First-principles data

At the r2SCAN level, Ag3SbS4 [Pmn21] shows an electric field gradient (EFG) Vzz at antimony nuclei of -0.63 ×10²¹ V/m², an asymmetry parameter of the electric field gradient at Sb of 0.92, a magnitude of CQ(Sb) of 8.23 MHz and a position of the highest-frequency peak in the antimony NQR spectrum of 2.21 MHz. At the r2SCAN+rVV10 level, LuSCl [Pmmn] shows a V/N of 25.1 Å3/atom. At the r2SCAN level, BaLaPd2Zn2 [P-3m1] shows a modulus of elasticity in shear of 10.9 GPa, a Young modulus of 30.6 GPa, a Poisson's coefficient ν of 0.41, a ρ_calc of 6.97 g cm⁻³, an inverse volume compressibility of 55.2 GPa and a universal anisotropic index of 1.4. At the r2SCAN+SOC level, OsSbS [P21/c] shows a magnitude of the valence-band spin splitting of 0.00 meV, a linear spin-splitting coefficient for holes of 0.00 eV Å, a CB spin splitting of 0.00 meV and a spin-splitting coefficient α for conduction electrons of 0.00 eV Å. According to r2SCAN, Y5Ru4Ga [P4/mmm] has a Bader volume averaged over Y sites of 14.8 Å3, a Bader volume averaged over Ru sites of 25.5 Å3 and a Bader volume averaged over Ga sites of 26.2 Å3. According to r2SCAN, Na2BaTiO4 [I-42m] has a DOS effective mass md* of the conduction band of 0.70 m_e, a 300 K effective density of conduction-band states NC of 1.5e+19 cm^-3, a CB1–CB2 separation of 0.73 eV, a mh* of 4.4 m_e, a density-of-states mass md* for holes of 4.6 m_e and a Nv at 300 K of 2.5e+20 cm^-3. At the r2SCAN+U level, Zn2Cr2O7 [Cm] shows a Bader volume averaged over Zn sites of 9.6 Å3, a Bader volume averaged over Cr sites of 7.3 Å3 and a Bader volume averaged over O sites of 14.1 Å3. According to r2SCAN+rVV10, AsS [C2/m] has an E_hull of 65 meV per atom, a cohesive energy of 3.17 eV/atom and a ρ_calc of 3.65 g cm⁻³. Measurements on AsS (realgar, P21/c) find a density of 3.6 g/cm³ (given as specific gravity). At the r2SCAN level, Cu5Au7 [C2/m] shows a V/N of 15.1 Å3/atom. According to r2SCAN, V2RuIr [Cmcm] has a N_3d(EF) of V in states/(eV·V atom) of 0.53, a N_4d(EF) of Ru in states/(eV·Ru atom) of 0.29 and a N_5d(EF) of Ir in states/(eV·Ir atom) of 0.22. At the r2SCAN level, RhCu4Zn5 [P4/mmm] shows a K0 of 144 GPa. At the r2SCAN level, Ca2Rh4InSn3 [P-4m2] shows a (ρλ)_max (worst transport axis) of 25.9 ×10⁻¹⁶ Ω m².